Calculated properties

At the ωB97M-V//ωB97X-D3(BJ) level, dissociative electron attachment to gas-phase PbS yielding S⁻ and Pb (remark: not checked against measurements; an atom's spin-orbit lowering may be too small) shows a 0 K thermochemical threshold energy of 1.60 eV.
According to ωB97M-V//ωB97X-D3(BJ), the gas-phase dissociative ionization e⁻ + W(C2Me2)(CO)4 → W(C2Me2)(CO)3 + CO⁺ + 2 e⁻ (C2Me2: 2-butyne) (remark: not checked against measurements) has a 0 K thermochemical threshold energy of 16.03 eV.
According to ωB97M-V//ωB97X-D3(BJ), the gas-phase dissociative ionization e⁻ + TiMeCl2 → TiCl2 + CH3⁺ + 2 e⁻ (remark: not checked against measurements) has a 0 K thermochemical threshold energy of 12.21 eV.
At the B2GP-PLYP-D3(BJ)//ωB97X-D3(BJ) level, the gas-phase dissociative ionization e⁻ + BMe2Cl → BMeCl⁺ + CH3 + 2 e⁻ (remark: not checked against measurements) shows a 0 K thermochemical threshold energy of 11.03 eV.